Q: What does binary-encounter-Bethe (BEB) theory on G0W0 levels//ωB97X-D3(BJ) give for gaseous [MgF2]2 (name: magnesium difluoride dimer) (remark: not checked against measurements)?
A: The total electron-impact ionization cross section at 200 eV is 7.73 Å², the total electron-impact ionization cross section at 500 eV is 5.03 Å² and the total electron-impact ionization cross section at 1000 eV is 3.18 Å².

Q: What does binary-encounter-Bethe (BEB) theory on G0W0 levels//ωB97X-D3(BJ) give for gaseous O2CH (name: the neutral radical of the formato ligand) (remark: not checked against measurements)?
A: The total electron-impact ionization cross section at 200 eV is 4.28 Å², the total electron-impact ionization cross section at 500 eV is 2.70 Å² and the total electron-impact ionization cross section at 1000 eV is 1.69 Å².

Task: estimate the binary-encounter-Bethe (BEB) theory on G0W0 levels//ωB97X-D3(BJ) result for gaseous ReO3F (name: fluorotrioxorhenium) (remark: not checked against measurements).
Answer: total electron-impact ionization cross section at 200 eV 8.46 Å², total electron-impact ionization cross section at 500 eV 5.44 Å² and total electron-impact ionization cross section at 1000 eV 3.42 Å²